Calculated properties

barium peroxide (BaO2) in Cmcm, no. 63 / PBEsol / cell length b: 7.720 angstrom / lattice parameter c: 5.164 angstrom / mass per unit volume: 4.706 g/cc / mean NN distance: 1.853 angstrom / mean separation ⟨d⟩ between barium and its 8 closest neighbors: 2.672 angstrom; vs observed: BaO2 (tetragonal, I4/mmm): density = 5.43 g/cm³
MoZrCrRu in P4mm, no. 99 / HSE06 / average volume per atom: 15.3 Å³ per atom
SrLaAgCu in F-43m, no. 216, on the lattice of CaLaAgCu / HSE06 / DOS within ~0.2 eV of E_F: 0.663 states/eV per atom / average v_F: 4.478 10⁵ m/s
CsKRb2Mg4Bi4 in I4mm / PBEsol (remark: without LO-TO splitting) / ω_max(Γ): 242 cm-1
Al3P2As in Pmn21, no. 31 / PBEsol / polycrystalline P-wave velocity: 7.019 km s⁻¹ / polycrystalline transverse sound velocity: 3.919 km s⁻¹ / Debye characteristic temperature from elastic data: 469.2 K
Ca3Mg3Ag5Au in Cm, no. 8 / PBEsol / DOS within ~0.4 eV of E_F: 0.468 states/eV per atom / Hill-averaged shear modulus G_H: 17.81 GPa / E_VRH: 45.40 GPa / highest zone-center phonon frequency of the computed cell: 252.4 cm-1 / ΔH_mix relative to CaMgAu2 (R-3m) and CaMgAg2 (R-3m): -5.175 meV per atom / Voigt-Reuss-Hill Poisson ratio ν_VRH: 0.275
NiTa7 in P4/mmm, no. 123 / PBEsol / lowest Γ-point phonon frequency excluding acoustic modes (imaginary reported as negative): 100.3 cm-1
YZnGa in P63mc, at 4 GPa / HSE06 / average volume per atom: 19.3 Å³ per atom